Crystal, System, Method, Remark, Result
hydrogen transfer to the surface (SiH2Cl2* → SiHCl2* + H*) on Si-terminated C54-TiSi2(111) with an initial I adatom density of 5.9 nm⁻², lateral cell area: 1.36 nm², RPBE//rev-vdW-DF2, "the surface itself rearranges; the layer rearranges into a lower form than its reference; the layer has a lower arrangement that the search missed; counts from the reactant's rearranged layer; the top may be too high, as its layer is in a higher form than the reactant's; the reactant is unbound in this method, so this means little", reaction barrier measured from the adsorbed reactant 1.57 eV
the reaction Ru(dmpd)* → Ru* + dmpd* on Ru(10-15) precovered with 13.3 O per nm², "1.35 nm² cell, dmpd: 2,4-dimethylpentadienyl", harmonic transition-state theory on r2SCAN+rVV10//rev-vdW-DF2, "the same calculation in rev-vdW-DF2 missed its lab check on clean surfaces' barriers; the surface itself rearranges; the layer rearranges into a higher form than its reference, and a lower one may exist; the search may have missed a lower arrangement of the layer; only an estimate, as no saddle converged", log10 of the forward rate constant in s⁻¹ at 200 °C -24.8; log10 of the forward rate constant in s⁻¹ at 300 °C -18.2; log10 of the forward rate constant in s⁻¹ at 400 °C -13.5